First-principles data

formula  case  theory  remark  energy of the bulk counterpart under the same strain above the strain-free bulk P21/c phase [meV per cation]
T-phase (P42/nmc) ZrO2 (110) film with 6 layers of metal ions and vacuum on both sides  Miller indices referred to a 3.6 × 3.6 × 5.2 Å cell, under -3% biaxial strain, clean surfaces  r2SCAN+rVV10  not checked against measurements  151.4